Computed values

compound  case  theory  remark  core-level Ru 3d5/2 binding-energy shift (relative to the substrate's own line) [eV]
clean RuAl(110)  Ru atom (bonded to 7 C, and to 2 Al of the surface) of intact adsorbed tricarbonyl(2,3-dimethylbutadiene)ruthenium, coverage 1.00 per nm²  RPBE ΔSCF on r2SCAN+rVV10 geometries  its lab check passed, but had no case like this; at best metastable, as a reacted form is lower; less sure for a transition metal in a compound  1.56